Simulation summary

rev-vdW-DF2//r2SCAN+rVV10 gives the reaction PH2C(CH3)3(g) → PHC(CH3)3* + H* (dissociative adsorption) at neighbouring atoms of two dimers in one row (bare Si and bare Si) on H-terminated Si(001)-(2×1) except at the reaction site (2.36 nm² surface cell) (remark: r2SCAN+rVV10 missed its lab check on barriers) an activation energy from the adsorbed state of 0.17 eV, an ETS − E(separated reactants) of -1.41 eV and a reverse barrier height Eb,rev of 1.26 eV.

r2SCAN+rVV10 predicts that the reaction PhCOOH → C7H5O2* + H* (by O-H scission, opening one of the surface's Si-O bonds; PhCOOH = benzoic acid) on amorphous SiO2 with 4.1 OH per nm² (1.45 nm² cell) (remark: this method missed its lab check on barriers; one patch of a glass that a learned potential made; the slab has a lower form) has an activation barrier from the adsorbed state of 1.23 eV and an energy of the transition state with respect to the separated reactants of -0.22 eV.